Simulation summary

Compound; Symmetry; System; Functional; Result
CsZn4BiAs2; P4/mmm; -2% uniaxial strain parallel to [001]; HISS; lowest zone-centre optic mode frequency (negative when imaginary) -36.23 1/cm
CaScCu2Ge2; P-3m1; -; DFT (PBEsol); "elastic tensor component C33 101.2 GPa; elastic tensor component C44 40.76 GPa; polycrystalline Poisson's ratio ν (Hill average) 0.229; polycrystalline P-wave velocity 5.173 km/s; transverse sound velocity vt of the polycrystalline aggregate 3.066 km/s; Debye temperature from elastic wave velocities 387.8 K"